H atom loss from gas-phase NiHCl⁻ to give NiCl⁻ by ωB97M-V//ωB97X-D3(BJ) (remark: not checked against measurements; a ground state's spin is unsure) -> 0 K dissociation energy 3.52 eV
La-doped wurtzite Al0.75Sc0.25N with La on 16.7% of cation sites, (0001) film, equibiaxial strain +2%, one SQS realization, cell contents Al28Sc12La8N48 by DFT-r2SCAN (remark: the same calculation in r2SCAN+rVV10 missed its lab check) -> kt² 17.4 %
CO on O-precovered Ir(111) (9.7 O/nm²), A = 1.03 nm² by RPBE//rev-vdW-DF2 (remark: the same calculation in rev-vdW-DF2 missed its lab check on clean surfaces; the layer rearranges into a higher form than its reference, and a lower one may exist; the search may have missed a lower arrangement of the layer) -> chemisorption or physisorption energy (negative if bound) -1.05 eV, adsorption energy relative to that on the clean surface (positive = destabilized) 0.75 eV
OH-terminated amorphous Al2O3 (7.2 OH nm⁻²), methanethiol adsorbed, supercell area of 1.11 nm² by r2SCAN+rVV10 (remark: one patch of a glass that a learned potential made; the slab has a lower form) -> shortest S–Al distance between the molecule and the surface (S in the molecule, Al in the surface) 2.55 Å, net Bader charge on the adsorbed molecule 0.03 e